Simulation summary

B3NO6 (C2) (start: HSE06) was studied in GW (G0W0 from HSE06), where its theoretical energy band gap equals 6.70 eV.

Within r2SCAN, Mn3Al (P63/mmc) is found to have a formation enthalpy of -0.17 eV/atom.

Cr2Cu5Ga3 (Pmm2) was studied in r2SCAN, where its theoretical energy band gap equals 0.00 eV.

Ni₂Ga₂O₅ (C2, #5) was studied in r2SCAN+U, where its formation enthalpy equals -1.76 eV/atom.

Sr₃RhO₅ (P1̄, #2) was studied in r2SCAN, where its ρ equals 5.66 g/cm³, its formation energy with respect to competing phases equals 19 meV atom⁻¹, its E_coh per atom equals 5.16 eV/atom and its total DOS at the Fermi energy equals 0.23 per eV per atom.

YMo₂Mn (P2₁/m, #11) was studied in r2SCAN, where its formation enthalpy equals 0.07 eV/atom.

MgFeAg₂ (Cmcm, #63) was studied in r2SCAN, where its formation enthalpy equals -0.05 eV/atom.

SrSnO₂ (P4/nmm, #129) was studied in r2SCAN, where its theoretical energy band gap equals 0.00 eV.